The (101̄0) face of zinc oxide (ZnO) (thickness t = 11.2 Å) was studied in MACE-MPA-0 (machine-learned potential), where its surface energy σ equals 0.89 J m⁻².